Simulation summary

Crystal  Symmetry  Case  Functional  Result
HfNiSi2  P4/nmm  -  DFT-PBEsol  bulk resistivity at room temperature 20.9 uOhm cm
Pb3CdSe4  C2/m  -0.75% biaxial strain in the (010) plane  DFT-r2SCAN  lowest q = 0 optical phonon frequency ν_opt (minus sign if imaginary) 45.06 1/cm
Ca6HfO8  Fm-3m  -  DFT-r2SCAN  calculated direct band gap 4.700 eV
AgCu2I4  P-42m  -  DFT-HSE06  average volume per atom 33.2 Å³ per atom